Calculated properties

We ran r2SCAN on a 2D sheet of 1T-HfSe₂ (space group P3̄m1) (1-layer-thick film) and found that its ionization energy is 5.82 eV.

When Ga₅AsSb₄ (100) (space group I4̄m2) (4.3-Å-thick slab) is calculated with revPBE, the ionization energy is 4.62 eV.

We ran HSE06@PBE on a 2D sheet of In₂ClBr (space group Amm2) (2L) (remark: doubtful) and found that its ionization energy is 4.74 eV.

We ran HSE06@PBE on anatase HfO₂ (001) (10.5-Å-thick slab) and found that its ionization energy is 7.13 eV.